Simulation summary

We ran DFT (r2SCAN) on HgSnCl6 [R-3] and found that its E_f is -0.95 eV per atom.
We ran TPSS on HfPd5Zn [P4/mmm] and found that its E_f is -0.57 eV per atom.
We ran PET-MAD-S 1.6 (machine-learned potential) on InAl2PAs2 [I-4m2] and found that its E_f is -0.55 eV per atom.
We ran rSCAN on Ag3VTe4 [P-43m] (remark: doubtful: it includes the strain energy of another functional's geometry) and found that its E_f is -0.21 eV per atom.
We ran PET-MAD-S 1.6 (machine-learned potential) on BiAlPAs [P-4m2] and found that its E_f is -0.06 eV per atom.
When TiTaWRh [F-43m] is calculated with DFT (r2SCAN), the E_f is -0.39 eV per atom.
When TiNbCN [R-3m] is calculated with hybrid DFT (HSE06) (remark: doubtful: it includes the strain energy of another functional's geometry), the E_f is -1.18 eV per atom.
We ran DFT-PBEsol on CoNi2Ga3 [P4/mmm] and found that its E_f is -0.38 eV per atom.
When HfTi5C3 [P31m] is calculated with PET-OMAD-S (machine-learned potential), the E_f is -0.70 eV per atom.
We ran hybrid DFT (HSE06) on VMoGe4 [C2/m] and found that its E_f is -0.15 eV per atom.
When HfVAl2 [I4/mmm] is calculated with MS2 (remark: doubtful: it includes the strain energy of another functional's geometry), the E_f is -0.29 eV per atom.
We ran hybrid DFT (HSE06) on Fe5Ni [P4/mmm] (remark: not the ground state) and found that its E_f is -0.05 eV per atom.